hcp Mg (space group P63/mmc), -1.6% biaxial strain in the (11-20) plane by PBEsol => density of states within about 0.2 eV of the Fermi level 0.379 states/eV per atom, energy relative to the unstrained cell 3.164 meV/atom, mean in-plane stress, positive in tension -1.396 GPa